First-principles data

Co-Pt-Al compound Co3PtAl4 (R3) / r²SCAN / density of states N(E) averaged over approximately EF ± 0.4 eV 0.595 states/eV per atom / spin polarization near the Fermi level -34.28 % / isotropic shear modulus μ (Hill approximation) 86.40 GPa / Hill-averaged Young's modulus 220.9 GPa / largest local spin magnetic moment μ_spin 0.977 μB / alloy formation enthalpy from the P213 parent compounds PtAl and CoAl -19.92 meV atom⁻¹
Ca-Hf-Pt-Ga compound Ca2HfPt4Ga3 (P-4m2), neutral point defect Hf_i, supercell of 30 atoms / r²SCAN+SOC / density of states N(E) averaged over approximately EF ± 0.4 eV 0.463 states/eV per atom
Sr-Mg-Pt-Sn compound SrMgPt2Sn (I-4m2), neutral point defect Vac_Pt, supercell of 25 atoms / HSE / density of states N(E) averaged over approximately EF ± 0.4 eV 0.408 states/eV per atom
cupric molybdate-III / r²SCAN (remark: not the ground state) / density of states N(E) averaged over approximately EF ± 0.4 eV 0.040 states/eV per atom / spin polarization near the Fermi level -2.20 % / largest local spin magnetic moment μ_spin 0.670 μB
Zr8NO3 (C2/m), neutral point defect O_i, supercell of 36 atoms / HSE / density of states N(E) averaged over approximately EF ± 0.4 eV 0.279 states/eV per atom
Ti3Pt2PdZnIn2 (Amm2), neutral point defect C_i, supercell of 27 atoms / r²SCAN / density of states N(E) averaged over approximately EF ± 0.4 eV 0.577 states/eV per atom
barium titanium oxide (Ba2Ti5O9) (P4/mmm), neutral point defect Vac_O (site 1 of 4), supercell of 32 atoms / GGA-PBEsol / density of states N(E) averaged over approximately EF ± 0.4 eV 0.445 states/eV per atom
AuSb2F12 (P-1), neutral point defect H_i, supercell of 30 atoms / r²SCAN+D3(BJ) (remark: doubtful: the average over energy may be far from the value at the Fermi level itself, and can even change the other way) / density of states N(E) averaged over approximately EF ± 0.4 eV 0.205 states/eV per atom
Sc-Rh-In compound Sc3Rh2In3 (P-62m) / rev-vdW-DF2 / density of states N(E) averaged over approximately EF ± 0.4 eV 0.636 states/eV per atom
rock-salt TaC (Fm-3m), As substituting for Ta, 1 in 27 / r²SCAN+SOC / density of states N(E) averaged over approximately EF ± 0.4 eV 0.265 states/eV per atom
Ti-Ag-Zn compound Ti12AgZn3 (P4/mmm), neutral point defect Vac_Ti (site 4 of 5), supercell of 32 atoms / r²SCAN / density of states N(E) averaged over approximately EF ± 0.4 eV 1.288 states/eV per atom
LaY6LuSi8 (Cm) / GGA-PBEsol / density of states N(E) averaged over approximately EF ± 0.4 eV 0.606 states/eV per atom / isotropic shear modulus μ (Hill approximation) 62.07 GPa / Hill-averaged Young's modulus 151.3 GPa / highest phonon frequency at q = 0 for the cell used in the calculation 361.9 1/cm / alloy formation enthalpy from the Cm parent compounds LaY3Si4 and Y3LuSi4 -2.145 meV atom⁻¹ / ν (Hill average) 0.219
Pt-Pd-Al compound Pt8PdAl2 (C2/m) / GGA-PBEsol / density of states N(E) averaged over approximately EF ± 0.4 eV 0.726 states/eV per atom
americium monoantimonide (AmSb) (R-3m), point defect Cd_Sb, 1 in every 14 substituted / PBEsol+SOC (remark: doubtful) / density of states N(E) averaged over approximately EF ± 0.4 eV 2.067 states/eV per atom
vanadium carbide (V3C) (Pnma) / vdW-DF / density of states N(E) averaged over approximately EF ± 0.4 eV 0.821 states/eV per atom
Fe2IrCo2NiGa2 (P-4m2) / r²SCAN / density of states N(E) averaged over approximately EF ± 0.4 eV 0.444 states/eV per atom / spin polarization near the Fermi level -34.74 % / largest local spin magnetic moment μ_spin 3.017 μB
vanadium tantalum niobium carbide (VTa2NbC4) (I-4m2), neutral vanadium antisite on the Ta site (site 1 of 2), supercell of 32 atoms / LDA / density of states N(E) averaged over approximately EF ± 0.4 eV 0.430 states/eV per atom
Ti-Mo-Bi compound Ti2MoBi (P4/mmm), neutral point defect Ti_Mo, supercell of 32 atoms / r²SCAN / density of states N(E) averaged over approximately EF ± 0.4 eV 0.709 states/eV per atom
Sc5Se4 (I4/m), Te substituting for Se, 1 in 12 / GGA-PBEsol / density of states N(E) averaged over approximately EF ± 0.4 eV 0.817 states/eV per atom
Ni-Sn compound Ni7Sn8 (P2/m), neutral point defect Vac_Sn (next to 5 Ni and 1 Sn), supercell of 30 atoms / LDA / density of states N(E) averaged over approximately EF ± 0.4 eV 0.517 states/eV per atom
La5Pb3Sb (P63/mcm) / SOGGA / density of states N(E) averaged over approximately EF ± 0.4 eV 0.893 states/eV per atom
VCr8 (I4/mmm) / HSE / density of states N(E) averaged over approximately EF ± 0.4 eV 0.406 states/eV per atom
La-Pd-Ga compound La2Pd6Ga (C2/m) / r²SCAN / density of states N(E) averaged over approximately EF ± 0.4 eV 0.375 states/eV per atom
Sr2FeNiO6 (Fm-3m), neutral Ni vacancy, 40-atom cell / r²SCAN / density of states N(E) averaged over approximately EF ± 0.4 eV 0.546 states/eV per atom / total spin magnetic moment of the cell 18.12 μB / largest local spin magnetic moment μ_spin 2.903 μB
calcium platinum aluminum silicide (Ca2Pt3AlSi4) (C222), point defect Ir_Pt (4-fold site), 1 in every 9 substituted / r²SCAN / density of states N(E) averaged over approximately EF ± 0.4 eV 0.359 states/eV per atom
V-Pd-Ni compound VPdNi6 (P4/mmm) / LDA / density of states N(E) averaged over approximately EF ± 0.4 eV 1.418 states/eV per atom / largest local spin magnetic moment μ_spin 0.000 μB
SnGePbSi5 (Cm) / r²SCAN / density of states N(E) averaged over approximately EF ± 0.4 eV 0.057 states/eV per atom
CaIrPtSi2 (P4/nmm), neutral Ca vacancy, 30-atom cell / HSE / density of states N(E) averaged over approximately EF ± 0.4 eV 0.311 states/eV per atom
Pd7Te (Fm-3m), Pt substituting for Pd (next to 10 Pd and 2 Te), 14.3% Pt / MS2 / density of states N(E) averaged over approximately EF ± 0.4 eV 1.090 states/eV per atom
MnCo3Se4 (P-43m), neutral Se-on-Co antisite, 32-atom cell / r²SCAN / density of states N(E) averaged over approximately EF ± 0.4 eV 0.600 states/eV per atom / spin polarization near the Fermi level 0.62 % / total spin magnetic moment of the cell 45.55 μB / largest local spin magnetic moment μ_spin 4.126 μB
Ti2Cl3Br3 (P-62m) / rev-vdW-DF2 (remark: doubtful: the average over energy may be far from the value at the Fermi level itself, and can even change the other way) / density of states N(E) averaged over approximately EF ± 0.4 eV 0.891 states/eV per atom
Zr-Au-In compound Zr4AuIn3 (P4/mmm) / r²SCAN / density of states N(E) averaged over approximately EF ± 0.4 eV 0.621 states/eV per atom